{"formula": "tetragonal intermetallic Zr5Co2Pt", "sg": "I4/mcm", "xc": "r2SCAN", "interband imaginary permittivity ε″ at 0.5 eV": 112, "interband imaginary permittivity ε″ at 0.75 eV": 62, "interband imaginary permittivity ε″ at 1 eV": 49, "interband imaginary permittivity ε″ at 1.25 eV": 40, "interband imaginary permittivity ε″ at 1.5 eV": 31, "interband imaginary permittivity ε″ at 2 eV": 22}
{"formula": "rhombohedral radium rhodium oxide RaRh4O8", "sg": "R-3m", "xc": "r2SCAN", "interband imaginary permittivity ε″ at 3 eV": 4.0, "interband imaginary permittivity ε″ at 5 eV": 5.0}
{"formula": "orthorhombic intermetallic ScMo3", "sg": "Immm", "xc": "r2SCAN", "interband imaginary permittivity ε″ at 3 eV": 20, "interband imaginary permittivity ε″ at 5 eV": 15}
{"formula": "cubic intermetallic RhPt7", "sg": "Fm-3m", "xc": "r2SCAN", "interband imaginary permittivity ε″ at 3 eV": 11, "interband imaginary permittivity ε″ at 5 eV": 4.3}